Computed values

| Formula | Symmetry | Functional | Formation energy from the elements [eV atom⁻¹] |
|---|---|---|---|
| Al₂HfTa | P4/mmm | r2SCAN | -0.32 |